Cs₂Pb₂Ti₂O₇ (P-3m1, no. 164) by hybrid DFT (HSE06) -> calculated least direct gap 4.70 eV, calculated band gap with spin-orbit coupling 4.32 eV, calculated least direct gap with spin-orbit coupling 4.35 eV
Co₂AuGe₄ (R-3m, no. 166) by DFT (r2SCAN) -> formation energy -0.01 eV per atom
Tl₃Tb₂HoSe₆ (C2/m, no. 12) by r²SCAN+rVV10 -> electron mass (along a) 0.51 m_e, electron mass (along b) 0.51 m_e, electron mass (normal to the ab plane) 3.8 m_e
RbLiPu₂S₄ (Cmcm, no. 63) by DFT (r2SCAN) -> volume 25.4 Å³ per atom
CrMnFeAl (R3m) by DFT (r2SCAN) -> formation energy -0.01 eV per atom
LiAg2PaS4 (P2/m) by hybrid DFT (HSE06) -> calculated least direct gap 1.57 eV, calculated band gap with spin-orbit coupling 1.38 eV, calculated least direct gap with spin-orbit coupling 1.38 eV
antiperovskite Mn₃AgN (Pm-3m, no. 221) by DFT (r2SCAN) -> nearest neighbours (Mn–N) 2.01 Å, nearest neighbours (Mn–Ag) 2.85 Å
Mn₃Si (I4/mmm, no. 139) by DFT (r2SCAN) -> magnetic moment 0.27 μB per atom
Zr₉Mo₄Pd (P6₃/mmc, no. 194) by DFT (r2SCAN) -> interband ε2 (0.5 eV) 113, interband ε2 (0.75 eV) 70, interband ε2 (1 eV) 51, interband ε2 (1.25 eV) 42, interband ε2 (1.5 eV) 39, interband ε2 (2 eV) 27
La₅CrPb₃ (P-62m, no. 189) by DFT (r2SCAN) -> states at the Fermi level per eV per atom of its element (La 5d) 1.01, states at the Fermi level per eV per atom of its element (La 4f) 0.068, states at the Fermi level per eV per atom of its element (Cr 3d) 0.15, states at the Fermi level per eV per atom of its element (Pb 6s) 0.015, states at the Fermi level per eV per atom of its element (Pb 6p) 0.18
Tl₂VBr₂Cl₄ (Immm, no. 71) by r²SCAN+U+rVV10 -> formation energy -1.16 eV per atom
Ba₂Ir₃SbO₁₂ (C2, no. 5) by DFT (r2SCAN) -> mean Bader basin volume (Ba) 27.6 Å³, mean Bader basin volume (Ir) 11.3 Å³, mean Bader basin volume (Sb) 9.2 Å³, mean Bader basin volume (O) 13.1 Å³
Cu₃CrS₄ (P-43m, no. 215) by DFT (r2SCAN) -> electrons per atom (filled shells, Cu 3d) 9.6, band centre from the Fermi level (filled shells, Cu 3d) -2.72 eV, electrons per atom (filled shells, Cr 3d) 5.1, band centre from the Fermi level (filled shells, Cr 3d) -3.10 eV, electrons per atom (filled shells, S 3p) 4.7, band centre from the Fermi level (filled shells, S 3p) -4.05 eV
NiPtTe₂ (P3m1, no. 156) by r²SCAN+rVV10 -> reflectance (450 nm) 30 %, reflectance (550 nm) 57 %, reflectance (633 nm) 55 %, reflectance (650 nm) 55 %
Rb₂Pb₂BiSb (P3m1, no. 156) by r²SCAN+rVV10 shifted to the HSE06 gap -> calculated onset above band gap 0.15 eV, onset of direct absorption at 10 per μm 1.38 eV, direct absorption at 589 nm 34 per μm, efficiency of an ideal solar cell 0.5 μm thick by direct absorption 14.7 %
AgNO₃ (R3c, no. 161) by DFT (r2SCAN) -> field gradient Vzz (Ag) 3.23 ×10²¹ V/m², field gradient's asymmetry (Ag) 0.00, field gradient Vzz (N) -1.24 ×10²¹ V/m², field gradient's asymmetry (N) 0.00, quadrupole coupling size (N) 0.611 MHz, highest NQR line (N) 0.459 MHz
YAuSi3 (P2/m) by DFT (r2SCAN) -> states at the Fermi level per eV per atom of its element (Y 4d) 0.43, states at the Fermi level per eV per atom of its element (Au 5d) 0.060, states at the Fermi level per eV per atom of its element (Si 3p) 0.18
AcInPuO₆ (P-31c, no. 163) by DFT (r2SCAN) -> effective density of valence states at 300 K 5.9e+20 per cm³, distance to the next valence band of its spin 0.00 eV, distance to the valence top of the other spin 1.07 eV
AgGa₃Al₃ (P-1, no. 2) by DFT (r2SCAN) -> nearest neighbours (Ag–Al) 2.79 Å, nearest neighbours (Ga–Al) 2.79 Å, nearest neighbours (Ga–Ga) 2.81 Å
K4Y3ThS8 (R-3m) by r²SCAN+rVV10 -> daylight through a 10 nm film 95 %, width of hyperbolic range 0.00 eV, mean interband ε2 from 800 to 2500 nm 0.36
ScHf₂Pd₃ (Imma, no. 74) by DFT (r2SCAN) -> calculated band gap 0.00 eV
Ti₅P₂ (C2/c, no. 15) by DFT (r2SCAN) -> states at the Fermi level per eV per atom of its element (Ti 3d) 0.93, states at the Fermi level per eV per atom of its element (P 3p) 0.074
KPuTiO5 (C2/c) by DFT (r2SCAN) -> effective density of valence states at 300 K 9.1e+19 per cm³, distance to the next valence band of its spin 0.16 eV, distance to the valence top of the other spin 1.06 eV
Y₂NiGe (P2₁/m, no. 11) by DFT (r2SCAN) (remark: metallic, and in good metals electrons carry most of the heat) -> bulk over shear modulus 1.88, longitudinal sound speed 4.92 km/s, transverse sound speed 2.75 km/s, mean sound speed 3.06 km/s, Debye temperature 326 K, minimum lattice thermal conductivity 0.74 W/(m K)